Simulation summary

compound & symmetry & theory & result \\
\hline
Ni$_2$PdF$_8$ & C2/m & r²SCAN+U & theoretical least direct gap slope with log volume -0.38 eV; log moment slope with log volume 0.04; hydrostatic bulk modulus 85.3 GPa \\
Fe$_7$Ti$_3$O$_{15}$ & Cc & r²SCAN+U & mean Bader charge (Fe) 1.74 e; mean Bader charge (Ti) 2.36 e; mean Bader charge (O) -1.28 e \\
Ca$_3$Pt$_3$Ga$_8$ & C2/m & r2SCAN & states at the Fermi level per eV per atom of its element (Ca 3d) 0.27; states at the Fermi level per eV per atom of its element (Pt 5d) 0.20; states at the Fermi level per eV per atom of its element (Ga 4s) 0.045; states at the Fermi level per eV per atom of its element (Ga 4p) 0.30 \\
ScPSe$_3$S & P$\bar{1}$ & r²SCAN+rVV10 & electron mass (at 12° from a) 0.57 m_e; electron mass (at 10° from the normal to the ac plane) 0.93 m_e; electron mass (at 12° from the normal to the ab plane) 4.8 m_e \\